1. zinc blende GaN with Sr on 4.17% of the cation sites and Ge on 4.17% of the cation sites, stress-free, one quasi-random Ga44Sr2Ge2N48 cell: PBEsol (remark: not checked against measurements) a-axis lattice constant 4.537 Å